Computed values

| Formula | Symmetry | System | Method | Remark | Result |
|---|---|---|---|---|---|
| reaction HI* → H* + I* on Mo(110) precovered with 2.3 (Cp) per nm² | - | 1.75 nm² cell | RPBE//rev-vdW-DF2 | not checked against measurements | reaction energy relative to isolated adsorbed species, without coadsorbate interactions -2.45 eV |
| cubic SrTiO3 (Pm-3m) with La on 12.5% of the Sr sites (2.1×10²¹ cm⁻³) | - | periodic array of neutral dopants, at the undoped r2SCAN lattice, no spin-orbit coupling | TASK on r²SCAN geometries | not checked against measurements; forms that distort the whole host were lower | shift of the valence band maximum on doping, referenced to the host atomic cores -0.141 eV; unfolded weight at the valence band edge E_v 99 %; percentage contribution of lanthanum to the valence band maximum (VBM) 0.5 %; ΔE_C on doping (host-core aligned) 0.116 eV; fraction of spectral weight preserved at the conduction band edge 100 %; proportion of the CBM wavefunction residing on La 0.5 % |
| reaction of SiF₃OH with H₂O to form SiF₂(OH)₂ and HF in the gas phase | - | - | ωB97X-D3(BJ) | - | first reactant's reacting Si–F bond length 1.58 Å; Mayer bond order of the first reactant's reacting silicon–fluorine bond 1.17; Hirshfeld charge of Si in the first reactant 0.65 e; internuclear distance of the reacting H–O bond in the second reactant 0.96 Å; H-O Mayer BO (reacting bond, reactant 2) 1.00 |
| sphalerite ZnSe | - | Si replacing Se, neutral, 2 unpaired electrons | r²SCAN | rough, as its electronic state depends on the k-points | distance between Si and its nearest Zn neighbour 2.37 Å; k_stretch(Si–Zn) for the nearest Zn 4.2 eV/Å²; 2nd to 3rd shortest Si–Zn interatomic distance 2.43 Å; bond-stretching force constant between silicon and each of its 2nd to 3rd closest zinc atoms 2.7 eV/Å²; 4th shortest Si–Zn interatomic distance 2.49 Å; Si–Zn stretching force constant for the 4th nearest Zn atom 2.4 eV/Å² |
| amorphous multicomponent oxide with In, Ga and Zn cations in a mole ratio of 1:1:2 | - | Ga atom (bonded to 4 O; 2.37 Å from the defect) at interstitial H (charge -1; as a hydroxyl; nearest metals Ga at 2.3 Å, Ga at 2.4 Å, In at 2.8 Å, In at 2.8 Å and Zn at 2.9 Å) | LAK on r²SCAN geometries | such values missed their lab check; a learned potential made the glass; it may ionize in a larger cell; metals trap two of the electrons, and in HSE06 such forms are almost never as stable as charge +1; includes a lasting rearrangement of the glass; the sign means little, as η is near 1 | nuclear quadrupole coupling constant C_Q of ⁷¹Ga -11.4 MHz |
| cubic diamond (C) | - | vacancy–Ge complex (V_C–Ge_C), charge 0, spin 1, about D3d symmetry, nucleus: Ge with 6 C at 2.02 to 2.03 Å, part of the defect, 2.02 Å from the atom with the most spin | r²SCAN on HSE06 geometries | - | ⁷³Ge quadrupolar coupling constant -12.9 MHz; atomic spin population (Voronoi partitioning) -0.020 electrons |
| clean C54-TiSi₂(001) | - | C atom (in C3H8N; bonded to 2 H, N and C) of reacted Ti(NEtMe)4 (split into C9H24N3Ti (on Si and Ti) and C3H8N (on Ti)), coverage 0.64 per nm² | r²SCAN ΔSCF on r²SCAN+rVV10 geometries | its lab check passed, but had no case like this; the thin slab distorts; the surface is metastable, as it has a lower form; other products may be lower | C 1s core-level binding energy relative to E_F (calibrated against one experimental peak) 285.50 eV |
| non-crystalline In-Ga oxide of metal composition In:Ga = 2:1 | - | O atom (bonded to 3 In and 1 Ga; 2.80 Å from the defect) at an O vacancy (charge +2; the missing O was bonded to 2 In and 1 Ga; nearest metals In at 2.0 Å, In at 2.1 Å, Ga at 2.4 Å, In at 2.9 Å and Ga at 3.4 Å) | HSE06 on r²SCAN geometries | such values missed their lab check; a learned potential made the glass; includes a lasting rearrangement of the glass | ¹⁷O quadrupole coupling constant (C_Q) -3.14 MHz |
| cyclo[CCH₂CH₂CHCHCH₂CH₂CH]* → cyclo[CCH₂CH₂CHCHCH₂CHCH]* + H* on Rh(100) | - | - | optB88-vdW//rev-vdW-DF2 | the same calculation in rev-vdW-DF2 missed its lab check | reaction barrier measured from the adsorbed reactant 0.16 eV |
| non-crystalline Ga-Zn oxide of metal composition Ga:Zn = 1:1 | - | O atom (bonded to 1 Ga and 2 Zn; 3.07 Å from the defect) at an O vacancy (charge 0; the missing O was bonded to 2 Ga and 1 Zn; nearest metals Ga at 1.4 Å, Zn at 1.9 Å, Ga at 2.0 Å, Ga at 3.3 Å and Ga at 3.4 Å) | r²SCAN | such values missed their lab check; a learned potential made the glass | ¹⁷O quadrupole coupling constant (C_Q) 4.68 MHz; EFG asymmetry parameter η 0.81 |
| non-crystalline Ga-Zn oxide of metal composition Ga:Zn = 2:1 | - | O atom (bonded to 3 Ga; 3.88 Å from the defect) at interstitial H (charge +1; as a hydroxyl; nearest metals Zn at 2.4 Å, Ga at 2.5 Å, Ga at 2.8 Å, Ga at 2.8 Å and Ga at 2.9 Å) | LAK on r²SCAN geometries | such values missed their lab check; a learned potential made the glass; includes a lasting rearrangement of the glass | ¹⁷O quadrupole coupling constant (C_Q) 4.11 MHz |
| theta-Al₂O₃ | - | vacancy–F complex (V_O–F_O), charge 0, spin 1/2, on the O site with 3 Al at a mean 1.83 Å and the O site with 3 Al at a mean 1.79 Å, about C1 symmetry, nucleus: Al with 3 O at 1.78 to 1.84 Å and 1 Al at 2.46 Å, 2.46 Å from the atom with the most spin | r²SCAN on HSE06 geometries | - | ²⁷Al nuclear quadrupole coupling constant (NQCC) 12.7 MHz; atomic spin population (Voronoi partitioning) 0.147 electrons |
| V atom dissolved interstitially in amorphous NbN | - | relaxed from the largest voids, mean over sites | r²SCAN | this method missed its lab check; a learned potential made the glass; the electronic state varies in some hops; the glass settled further at some sites; other atoms move most in some hops; some hops don't start from their lowest state; single hops understate the barrier to diffusion | single-hop diffusion barrier, easiest hop 1.74 eV; solution energy at the saddle point of the lowest-barrier hop, relative to bulk V 1.20 eV |
| HCOOH adsorbate on the Ti-terminated face of bare TiN(111) | - | coverage 1.08 per nm², intact | r²SCAN+rVV10 | the slab's magnetism is unchecked; the slab's magnetism is probably much exaggerated; at best metastable, as a reacted form is lower in r2SCAN+rVV10 | shortest O(adsorbate)-Ti(surface) bond length 2.05 Å; shortest C(adsorbate)-Ti(surface) bond length 2.13 Å; largest change in d(C–O) from the free to the adsorbed molecule 0.213 Å; largest change in d(C–H) from the free to the adsorbed molecule -0.009 Å; largest change in d(O–H) from the free to the adsorbed molecule 0.002 Å |
| SiO₂/Si(001) under 1.5% biaxial compressive strain | - | Si atom (bonded to 3 Si at 2.36 to 2.38 Å; 0.0 Å from the defect's centre; 0.5 Å into the Si from the interface) at a Si dangling bond (backed by three Si) (charge -1; 0.5 Å into the Si from the interface) in a stack | r²SCAN ΔSCF on HSE06 geometries | atoms' shifts narrowly missed their lab check; one small model of the interface; the frozen core made Si's shifts 12% too large in test molecules | E_B(Si 2p, with defect) − E_B(Si 2p, same atom without defect) -1.54 eV |
| Cu | Fm3̄m | cleavage along a (100) plane doped with Ga at Cu sites, 3.92 Ga per nm² or 1 per 4 primitive cells of the plane, neutral cell, cut between atomic planes 1.79 Å apart | r²SCAN+rVV10 on r²SCAN geometries | the same calculation in r2SCAN missed its lab check | relaxed ΔW_sep per Ga atom (bulk-to-surface E_seg, negative if embrittling) -0.48 eV; relative shift of the relaxed separation work from the pure-crystal value -7.4 % |
| Ir(hfac)(CO)2 adsorbed on Ir(111) precovered with 7.4 Si per nm² | - | 1.61 nm² cell, hfac: hexafluoroacetylacetonate | rev-vdW-DF2 | the surface itself rearranges | net QTAIM charge on the adsorbate -2.58 e; adsorption-induced work function shift Δφ 0.07 eV; upper end of the adsorbate's harmonic vibrational spectrum 2954 1/cm |
| NH₃* on cod-precovered Ru(0001) (1.3 cod/nm²) | - | 1.59 nm² cell, cod: 1,5-cyclooctadiene | rev-vdW-DF2 | - | net QTAIM charge on the adsorbate 0.10 e; adsorption-induced work function shift Δφ -0.31 eV; upper end of the adsorbate's harmonic vibrational spectrum 3423 1/cm |
| Al8SbAs7 | F-43m | K on Al's site, an ordered alloy, on the 16e site with 4 As neighbours at a mean 2.48 Å | DD-RSH-CAM | a less sure level | acceptor level (0/−) above E_v 0.66 eV; acceptor level (0/−) below E_c 1.12 eV |
| bare (0001)-oriented cobalt surface | - | Si atom (bonded to H and 3 N) of intact adsorbed SiH(NMe2)3, coverage 1.19 per nm² | PBEsol ΔSCF on r²SCAN+rVV10 geometries | not checked against measurements; at best metastable, as a reacted form is lower | core-level Si 2p3/2 binding-energy shift (relative to Si bonded to H and 3 N in gaseous SiH(NMe2)3, after adding the adsorbate-free surface's work function) 0.09 eV |
| a-HfO₂ with OH at 6.7 per nm², then fluorine-substituted (F for OH, 0.8 per nm²) | - | recoil ejection of HfF from the surface, kick along the outward normal to the group HfF as a whole, which has 6 Hf-O bonds to the surface and whose Hf lies 1.67 Å below the highest atom, 1.19 nm² cell at 0 K, one trajectory after a recoil of 15.4 eV, the departing fragment being the kicked atoms with any ligands that hung on them, less any that have broken away | r²SCAN molecular dynamics | may be off, as the trajectory didn't conserve energy well; a learned potential made the glass | magnetic moment within the departing fragment's atomic spheres at 137.63 fs 0.00 μB; magnetic moment within the departing fragment's atomic spheres at 170.62 fs 0.00 μB; magnetic moment within the departing fragment's atomic spheres at 200.13 fs 0.00 μB; magnetic moment within the departing fragment's atomic spheres at 228.26 fs 0.00 μB; magnetic moment within the departing fragment's atomic spheres at 258.12 fs 0.00 μB |
| initially clean Ge(100)-p(2×2) with buckled dimers after adsorption of 9.4 I atoms per nm² | - | reaction 1/2 I2(g) → I(surface), 1.28 nm² cell | HSE06//r²SCAN+rVV10 | r2SCAN+rVV10 missed its lab check on metals; a rebuilt layer, which a real surface needn't reach | average ΔE of reaction over the coverage range from zero to the present coverage -0.89 eV; average reaction energy from 7.8 per nm² to this coverage -0.27 eV |
| rutile TiO₂ | - | Co replacing Ti, charge +2, spin 3/2, about Cs symmetry, nucleus: Ti with 6 O at 1.82 to 2.17 Å, 2.17 Å from the atom with the most spin | r²SCAN on HSE06 geometries | hardly checked against measurements for such a metal; a lower, rearranged state exists; in a test radical the isotropic part was over 25% off the all-electron value | A_iso(⁴⁷Ti) 2.16 MHz; A_dip(⁴⁷Ti) (A∥ = A_iso + 2A_dip) -0.07 MHz |
| SiH3CH3 adsorbed on Co/Si-terminated CoSi(100) precovered with 3.4 CH2CHCH2 per nm² | - | 1.17 nm² cell | r²SCAN+rVV10//rev-vdW-DF2 | the same calculation in rev-vdW-DF2 missed its lab check on clean surfaces; the layer rearranges into a higher form than its reference, and a lower one may exist; it may split as it lands; the slab's lower magnetic state isn't used | ΔE_ads relative to the clean surface (positive = weaker adsorption) 0.56 eV |
| hydroxylated m-ZrO₂(001) slab with 7.5 bridge-bonded OH per nm² of surface | - | C atom (in C9H24N3Zr; bonded to 2 H, N and C; one of 3 alike) of the adsorbed product of the step O-H* + Zr(NEtMe)4 → O-Zr(NEtMe)3* + HNEtMe, coverage 0.93 per nm² | r²SCAN ΔSCF on r²SCAN+rVV10 geometries | its lab check passed, but had no case like this; the product may have lower forms | binding energy E_b of the carbon 1s level with respect to the vacuum level of the surface without adsorbates (calibrated to one measured line) 290.44 eV |
| shorted MIM capacitor with a wurtzite Al₀.₆₇Sc₀.₃₃N(0001) dielectric and Mo(110) electrodes | - | 8 cation planes thick, ordered alloy with zigzag chains of the rarer cation, bcc Mo strained to fit the film, single domain, with Ti in place of the metal of the electrode's first plane at its top interface | RPBE on r²SCAN+rVV10 geometries | not checked against measurements; an interface reacted | difference in average electron barrier height of the two interfaces (polarization up minus down) -0.04 eV |
| entrance-channel complex of the gas-phase Pt(OH)F₅ + H₂O → Pt(OH)₂F₄ + HF protolysis | - | triplet | r²SCAN-D4//ωB97X-D3(BJ) | not checked against measurements; strong spin-orbit coupling is left out | H_rel (298 K, separated reactants as zero) -24.4 kJ mol⁻¹ |
| ML HfOF₂ (structure type: NbOI₂) | - | in a form with no polar shift, on the polar form's lattice | PBEsol | not checked against measurements; it has no polar well | ΔE relative to the polar phase 0.0 meV per 8-atom cell |
| a shorted capacitor of polar (Pca21) Hf0.5Zr0.5O2 (001) between Ta-ended TaN(111) electrodes | - | 8 cation planes thick, ordered alloy, rock-salt TaN strained to fit the film, abrupt single-domain model, polarization counted from cubic fluorite, with 1/2 O added and 1/2 H added for each outermost cation at its top interface, polarized away from the top interface | r²SCAN+rVV10 | not checked against measurements; an electrode reconstructed | zero-field surface-normal polarization of the local structure at mid-thickness (cubic fluorite taken as P = 0) 67.8 μC/cm2; electric displacement field at the center of the film 71.7 μC/cm2; out-of-plane strain ε_33 at the film's midplane (reference: bulk at the same in-plane lattice) -0.5 % |
| Si | P6₃/mmc | hexagonal-diamond structure, in tension along [0001], other stresses relaxed | r²SCAN | - | lateral strain normal to both the tensile axis and [21̄1̄0] at 15% elongation -1.2 %; lateral strain normal to both the tensile axis and [21̄1̄0] at 17.5% elongation -1.4 %; lateral strain normal to both the tensile axis and [21̄1̄0] at 20% elongation -1.5 %; lateral strain normal to both the tensile axis and [21̄1̄0] at 22.5% elongation -1.5 % |
| Rh_6/α-MoO₃(010) (clean surface) | - | lowest form found, unreacted with the surface | HSE06+D3(BJ)//r²SCAN+rVV10 | the same calculation in r2SCAN+rVV10 missed its lab check; an atom lies within the surface | average adatom–adatom binding energy per atom of the cluster, isolated-adatom reference (positive = attractive) 0.25 eV; average energy per atom needed to remove all atoms of the cluster from the surface to vacuum as free atoms 3.15 eV |
| amorphous multicomponent oxide with In, Ga and Zn cations in a mole ratio of 1:4:1 | - | Ga atom (bonded to 5 O; to 4 O without the defect; 2.94 Å from the defect) at an O vacancy (charge +2; the missing O was bonded to 3 Ga; nearest metals Ga at 2.4 Å, Ga at 2.8 Å, Ga at 2.9 Å, Ga at 3.2 Å and Ga at 3.3 Å) | r²SCAN | such values missed their lab check; a learned potential made the glass; includes a lasting rearrangement of the glass | nuclear quadrupole coupling constant C_Q of ⁷¹Ga -32.1 MHz; EFG asymmetry parameter η 0.40 |